{"compound": "Zr3Si5 on Si, Sc first, 1/3 Al in plane 2, doped to 3 × 10²⁰ cm⁻³", "method": "DFT-PBEsol", "work per unit area to separate the interface into two free surfaces [J/m²]": 2.73}
{"compound": "type-B CoSi2/Si interface with 1/3 ML Al in plane 1 and a doping concentration of 2 × 10²⁰ cm⁻³", "method": "DFT-PBEsol", "work per unit area to separate the interface into two free surfaces [J/m²]": 3.11}
{"compound": "HKMG stack (TiN gate, 1.8 nm HfO2 HK, 0.4 nm SiO2 IL, O plane containing 3 N)", "method": "DFT-PBEsol", "work per unit area to separate the interface into two free surfaces [J/m²]": 7.44}
{"compound": "ZrN-gated HfO2/SiO2 (1.8 nm/0.82 nm) dielectric stack with 1 Al plus 1 Y on cap-plane sites", "method": "DFT-PBEsol", "work per unit area to separate the interface into two free surfaces [J/m²]": 5.20}
{"compound": "TiC on 2.5 nm HfO2 and 0.7 nm SiO2, oxygen plane with 3 vacant, contact plane with 4 vacant, second plane with 3 N and 1 O", "method": "PBEsol rigid separation", "work per unit area to separate the interface into two free surfaces [J/m²]": 10.9}
{"compound": "Σ5(210) Cu boundary containing B and Nb solutes", "method": "PBE", "work per unit area to separate the interface into two free surfaces [J/m²]": 3.09, "E_seg [eV per solute]": -1.60, "grain-boundary embrittlement energy E_emb [eV per solute]": -0.718}
{"compound": "NbC on 2.8 nm HfO2 and 0.6 nm SiO2, oxygen plane with 3 vacant, contact plane with 4 vacant", "method": "DFT-PBE", "work per unit area to separate the interface into two free surfaces [J/m²]": 8.17}
{"compound": "Ag on 3-plane BeTe on Ge(110)", "method": "DFT-PBEsol", "work per unit area to separate the interface into two free surfaces [J/m²]": 1.06}